Simulation summary

| Formula | Space group | System | Theory | Ionization potential [eV] |
|---|---|---|---|---|
| Rb3K(BF4)4(001) | P2_1/m | - | DFT-r2SCAN | 9.20 |
| ordered Mg0.5Zn0.5Te(110) | Pna2_1 | - | DFT-r2SCAN | 5.92 |
| La3MnPO3Te(105) | P4/nmm | - | DFT-r2SCAN | 3.54 |
| NaAsN2(110) | I-42d | - | DFT-r2SCAN | 5.60 |
| zinc-blende BN(110) | - | - | DFT-r2SCAN | 6.08 |
| BaCaCrF7 | P2/c | (001) surface | DFT-r2SCAN | 5.38 |
| Cs2CdGe4 | Fddd | (001) surface | DFT-r2SCAN | 3.04 |
| ZnGeSb2(120) | Pna2_1 | - | r2SCAN+rVV10 | 4.58 |
| GeO2(201) | P2_1/c | - | DFT-r2SCAN | 8.53 |
| EuYBiAuO6(110) | P-1 | - | DFT-r2SCAN | 5.43 |
| La2CuAlO6(21-1) | P2_1/c | - | r2SCAN+U | 6.12 |
| HgMn3Te4(001) | P-4m2 | - | r2SCAN+rVV10 | 5.65 |
| CsAgMoS4 | P4/n | (100) surface | r2SCAN+rVV10 | 5.75 |
| c-BAs(110) | - | - | r2SCAN+rVV10 | 5.30 |
| CuVO2(01-12) | R-3m | - | DFT-r2SCAN | 3.94 |
| B6Sb | R-3m | (10-11) surface | r2SCAN+rVV10 | 5.63 |
| YMnAsTe | Pmmn | (001) surface | r2SCAN+rVV10 | 5.56 |
| Y2CuTe4 | Fd-3m | (310) surface | DFT-r2SCAN | 4.95 |
| VSI(001) | P2_1/m | - | r2SCAN+rVV10 | 5.43 |
| GaTi4SbO12(310) | Fdd2 | - | DFT-r2SCAN | 7.92 |
| MgZn7Co16S32(100) | P-43m | no spin | DFT-r2SCAN | 5.63 |
| NaRa4B3N6 | Im-3m | (100) surface | DFT-r2SCAN | 1.44 |
| K2BaSnTe4(100) | I-42m | - | r2SCAN+rVV10 | 5.43 |
| La2HfO5(210) | Pnma | - | DFT-r2SCAN | 5.97 |